near-interface H-decorated P_Si defect in the polar-face SiO2/4H-SiC stack, 0.8 Å from the SiO2/4H-SiC(0001) Si-face interface (interface 1), on the 4H-SiC side / hybrid DFT (HSE06) (remark: one site in one model; its depth differs with its charge) / M_tot (spin) for charge state 0: 0.00 μ_B